A nearest-neighbor V_{As}–Be_{Ga} pair in GaAs (charge +2, C3v symmetry) was studied in RPBE at r2SCAN's lattice, where its mean distance from Be to 3 As neighbours (for the defect's Be, 64-site cell, one k-point) equals 2.193 Å.